Computed values

Compound	Symmetry	Case	Functional	Result
LaCuMgS3	P21/m	(100) surface, ending in S over Mg	r2SCAN meta-GGA	displacement of surface sulfur atoms away from the middle of the slab -0.05 Å
C12H8FeN10	C2/m	(100) surface, top layer H, then H, C, C, CH, N and C	r²SCAN+rVV10	displacement of surface hydrogen atoms away from the middle of the slab -0.14 Å
Li2MgBr4	Cmmm	(010) surface, ending in half a plane of MgBr2 over Br	r2SCAN meta-GGA	displacement of surface bromine atoms away from the middle of the slab 0.04 Å; displacement of surface magnesium atoms away from the middle of the slab -0.28 Å
calcium palladium arsenide CaPd2As2	I4/mmm	(101) surface, top layer a half-occupied layer of Ca, then Pd	r2SCAN meta-GGA	displacement of surface calcium atoms away from the middle of the slab -0.44 Å